With r²SCAN+rVV10, we obtain for the reaction O-H* + (O)2AlMe* → (O)3Al* + CH4 (later ligand exchange; following O-H* + AlMe3 → O-AlMe2* + CH4 and then O-H* + O-AlMe2* → (O)2AlMe* + CH4; the grafted Al is bonded to two O and one OH of the surface) on OH-covered a-SiO2 with 4.1 OH nm⁻² (surface cell area 1.45 nm²) (remark: one patch of a glass that a learned potential made) a H-C distance at the transition state (a bond that the reaction forms) of 1.51 Å, a O-H distance at the transition state (a bond that the reaction breaks) of 1.19 Å, a Al-C distance at the transition state (a bond that the reaction breaks) of 2.06 Å and a lower bound on the transition state's imaginary frequency of 1234 cm-1.